| Crystal | Case | Method | Remark | Result |
|---|---|---|---|---|
| beryllium-doped ZrO2, antipolar orthorhombic phase (Pbca), 3.12% of cation sites doped, 1.56% of oxygen sites vacant as compensation | epitaxially strained to the (111) plane of the polar phase at -2% biaxial strain, in its own lowest-energy orientation, single Zr31BeO63 SQS | LDA | not checked against measurements | calculated energy gap (counting any defect levels) 3.7 eV |
| parallel-aligned GaS homobilayer with AbbA-BccB stacking order | under +4% biaxial strain, stacking listed bottom to top, anions in uppercase | optB86b-vdW | not checked against measurements | calculated energy gap 1.3 eV |
| Sr/Ta co-substituted Pca2₁ ZrO2 (Sr on 3.12% of cation sites, Ta on 6.25% of cation sites) | mechanically free, single SQS configuration Zr29Ta2SrO64, uniform polarization flip, spacer layers turn polar and polar layers turn into spacers | HSE06 on r²SCAN+rVV10 geometries | - | calculated energy gap (at the transition state) 5.5 eV |
| Mg-W codoped zincblende GaN with 25% and 8.33% of the cations replaced, respectively | unstressed, disorder represented by a single Ga32Mg12W4N48 quasirandom cell | HSE06 on r²SCAN+rVV10 geometries | this method missed its lab check | calculated energy gap (counting any defect levels) 2.2 eV |
| monoclinic (P21/c) ZrO2 with La on 6.25% of the cation sites and Nb on 6.25% of the cation sites | clamped to the polar phase's (001) plane at -2% biaxial strain, in its own lowest orientation, one quasi-random Zr28La2Nb2O64 cell | r2SCAN | not checked against measurements | calculated energy gap (counting any defect levels) 3.6 eV |
| polar orthorhombic HfO2 (space group 29) with cation-site Sc at 12.5% and compensating O vacancies on 3.12% of the O sublattice | (001) layer biaxially strained by -2%, one Hf28Sc4O62 quasirandom cell, no configurational averaging | HSE06 on r²SCAN+rVV10 geometries | not checked against measurements | calculated energy gap (counting any defect levels) 5.4 eV |
| Ge/Ce co-doped tetragonal Hf0.5Zr0.5O2 (P42/nmc) with 6.25% Ge and 6.25% Ce on the cation sites | unstressed, disorder represented by a single Hf14Zr14Ge2Ce2O64 quasirandom cell | LDA | not checked against measurements | calculated energy gap (counting any defect levels) 2.4 eV |
| HfO2:Y,Ti (antipolar Pbca, Y = 12.5% of cations, Ti = 6.25% of cations, compensating V_O = 3.12% of O sites) | unstressed, disorder represented by a single Hf26Y4Ti2O62 quasirandom cell | HSE06 on r²SCAN+rVV10 geometries | not checked against measurements | calculated energy gap (counting any defect levels) 4.4 eV |